Simulation summary

B₅Sc₂Zr [No. 63] by r²SCAN => density 4.47 g/cm³, energy above competing phases 63 meV/atom, cohesive energy 6.44 eV/atom, states at Fermi level 0.38 per eV per atom
Ga₃Pr₅ [No. 8] by r²SCAN => density 6.52 g/cm³, energy above competing phases 26 meV/atom, states at Fermi level 0.71 per eV per atom